First-principles data

## BaZnTe2O7 (Ama2, orthorhombic)
r2SCAN results
computed direct-gap volume deformation potential a_V: -0.77 eV
bulk modulus: 79.9 GPa

## copper cadmium chloride (CuCd3Cl8) (C2/m, monoclinic)
r2SCAN+U+rVV10 results
main component V_zz of the EFG tensor at Cu: 20.4 ×10²¹ V/m²
quadrupole asymmetry parameter for copper: 0.06
unsigned quadrupole coupling constant (QCC) of Cu: 108 MHz
highest nuclear quadrupole resonance frequency of copper: 54.3 MHz

## rubidium potassium palladium phosphide (RbK3Pd2P2) (Pm, monoclinic)
r2SCAN+rVV10 results
average volume per atom: 26.5 Å3/atom

## barium rhodium oxide (Ba4RhO6) (R-3c, rhombohedral)
r2SCAN results
dE_g/dP: -10.7 meV/GPa
computed derivative of the band gap with respect to ln V: 0.91 eV
computed direct-gap volume deformation potential a_V: 0.77 eV
logarithmic volume derivative of the magnetic moment: 0.32
bulk modulus: 85.3 GPa

## AgIn2GaSn (P4/nmm)
r2SCAN results
R at λ = 450 nm: 86 %
R at λ = 550 nm: 84 %
R at λ = 633 nm: 87 %
R at λ = 650 nm: 87 %

## TlCuPaS3 (Cmcm)
r2SCAN results
electron occupation of the 5f subshell per protactinium atom: 1.9
occupied Pa 5f band center relative to the valence band maximum: -1.25 eV
electron occupation of the 3p subshell per sulfur atom: 4.6
occupied S 3p band center relative to the valence band maximum: -4.00 eV

## TiGeO4 (I-4m2, tetragonal)
r2SCAN shifted to the HSE06 gap results
refractive index n (λ → ∞): 2.09
high-frequency dielectric constant: 4.35
index of refraction n for 589 nm light: 2.14
optical anisotropy Δn in the long-wavelength limit: 0.054
refractive-index anisotropy at 589 nm: 0.059
Abbe's number: 25

## Fe2IrPt2 (Immm)
r2SCAN results
worst-axis ρ_0λ: 52.9 ×10⁻¹⁶ Ω m²

## EuH2SiO4 (I-42d)
r2SCAN results
onset of opposite-spin states below the top of the valence band: 5.27 eV
conduction band edge splitting ΔE_c between spin channels: 0.26 eV

## Eu-Y-Tl compound EuYTl2 (P4/mmm, tetragonal)
r2SCAN results
color coordinate L*: 83
a*: -2
yellowness (b*): 3
chroma (C*_ab): 3

## magnesium palladium arsenide (MgPd7As2) (I4/mmm, tetragonal)
r2SCAN results
average Bader volume of Mg: 5.5 Å^3
average Bader volume of Pd: 18.0 Å^3
average Bader volume of As: 14.6 Å^3

## face-centered cubic Pb
r2SCAN results
modulus of elasticity in shear: 10.8 GPa
elastic modulus: 29.9 GPa
Poisson's ratio (μ): 0.39
density ρ: 11 g/cm^3
bulk modulus: 44.3 GPa
universal elastic anisotropy index: 1.8
measured: shear modulus 5.4 GPa (polycrystal, rolled), Young's modulus 16 GPa, Poisson's ratio 0.44 (cast), density 11.3 g/cm³ (300 K), bulk modulus 42 GPa (adiabatic)